First-principles data

| Compound | System | Method | Remark | E$_B$(Ti 2p3/2) (E$_F$ = 0, calibrated to one experimental line) [eV] |
|---|---|---|---|---|
| TiN(100) (clean surface) | surface Ti atom (bonded to 5 N, and to Cl of the adsorbate; level with the adsorbate-free surface's top heavy atom; one of 4 alike) beside intact adsorbed SnCl4, coverage 0.86 per nm² | r²SCAN ΔSCF on r²SCAN+rVV10 geometries | its lab check passed, but had no case like this; its calibration, in a metal, may not carry over | 455.01 |
| pristine (001) facet of C54-type TiSi$_2$ | surface Ti atom (bonded to 8 Si, and to N of the adsorbate; 0.1 Å above the adsorbate-free surface's top heavy atom) beside reacted HfCp(NMe2)3 (split into C6H18HfN3 (on Si and Ti) and C5H5 (on Ti)), coverage 0.64 per nm² | RPBE ΔSCF on r²SCAN+rVV10 geometries | its lab check passed, but had no case like this; the thin slab distorts; the surface is metastable, as it has a lower form; its calibration, in a metal, may not carry over; other products may be lower | 453.95 |